DFT-r2SCAN run on cubic lithium oxide (space group Fm-3m), V(O)^{×} finished: formation energy of a vacancy of the most electronegative species = 7.27 eV, total magnetic moment difference (cell with one vacancy minus perfect cell) = 0.00 Bohr magnetons
r2SCAN+U run on Mg3CdV2F12 (space group Cmm2) finished: volume = 12.1 A^3/atom
DFT-HSE06 run on monoclinic AlPaBr6Cl2 (space group Pm) finished: computed min. direct gap = 3.10 eV
r2SCAN+rVV10 run on triclinic Sr6O5 (space group P-1) finished: formation energy from the elements = -2.69 eV per atom
DFT-r2SCAN run on tetragonal Ta4FeRu2 (space group I4/mmm) finished: volume = 15.9 A^3/atom
r2SCAN+rVV10 run on (0 0 1) monoclinic Pb3Y8Bi5Te24 surface (space group Cm) finished: surface energy = 0.14 J/m2
DFT-r2SCAN run on (1 0 0) tetragonal NiBe3 surface (space group I4/mmm), non-spin-polarized finished: work function = 4.66 eV
DFT-PBEsol run on (10-10) hexagonal Ta4GeC3 surface (space group P63/mmc) finished: surface energy = 2.29 J/m2
HSE06+D3 run on orthorhombic KMg2BiSe (space group Pnma) finished: computed band gap = 1.65 eV
the study of a defect (r2SCAN, against HSE06's band edges) run on rhombohedral Mg2TiGeO6 (space group R3), F(i) finished: ΔH_f of the defect at E_F = E_VBM + E_g/2 in its most favorable growth limit = 3.67 eV, F_i formation energy (E_F at midgap, elemental F reference) = 0.47 eV
DFT-r2SCAN run on monoclinic Nb9C6Sb2 (space group Cm) finished: bulk elastic modulus = 185 GPa
DFT-HSE06 run on triclinic K15Ga7Al8O28(NH2)F3 (space group P1) finished: volume = 15.0 A^3/atom